DFT results

Crystal  Space group  System  Functional  Remark  Result  experiment
Co4MoTi3  R-3m, no. 166  -  r²SCAN  -  magnetization M 0.70 μ_B/atom  -
Pb4BaS5  Immm, no. 71  in the unit cell of BaPb4Se5  sX-LDA  -  computed smallest direct gap 1.496 eV  -
Ga2InTeSe2  P3m1, no. 156  1 GPa  rev-vdW-DF2  doubtful: the gap is so narrow that the bands may be crossed or inverted  computed E_gap 0.07 eV  -
BiPt6Cr  P4/mmm, no. 123  -  optPBE-vdW  -  density of states within about 0.2 eV of the Fermi energy 1.079 states/eV per atom; spin polarisation in the vicinity of the Fermi level 53.05 %; largest local spin magnetic moment μ_spin 2.898 Bohr magnetons  -
ordered ZnGe0.5Si0.5As2  P1, no. 1  -  PET-OMat-S (machine-learned potential)  -  mean atomic volume 23.1 A^3/atom  -
rhombohedral Ni3C  -  -  RPA@r2SCAN  -  formation enthalpy 0.13 eV/atom  Ni3C (hexagonal, R-3c): formation enthalpy = 36 kJ/mol (298 K)
AuLiBr2  R-3m, no. 166  -  mBEEF  -  CBM effective mass 0.47 m_e  -
LuAuSi  P-6m2  +2.25% uniaxial strain along [0001], other dimensions held  r²SCAN  -  density of states within about 0.2 eV of the Fermi energy 0.293 states/eV per atom  -
TaNb5C3Se6  Cm  -  HSE06+D3(BJ)  -  mean atomic volume 16.1 A^3/atom  -
Ti2InN  P63/mmc  -0.8% biaxial strain in the (10-10) plane  PET-MAD-S 1.6 (machine-learned potential)  -  strain energy per atom 1.676 meV/atom; average in-plane stress (tensile positive) -2.274 GPa  -
HfZr4C4O  I4/mmm  -  SCAN  doubtful: it includes the strain energy of another functional's geometry  formation enthalpy -1.41 eV/atom  -
Zr3Sr4O10  I4/mmm, no. 139  +3% strain applied along the [100] axis  PBEsol  -  mean atomic volume 14.9 A^3/atom  -